* orthorhombic intermetallic AgCuIn2Bi2 (110) surface (space group F222), 7.2 Å thick: HSEsol calculated E_gap 0.00 eV
* Nb5Ni, (010) film, about 13 Å thick ({110} on the underlying cubic axes), with Ti for the outermost Nb: r²SCAN calculated E_gap 0.00 eV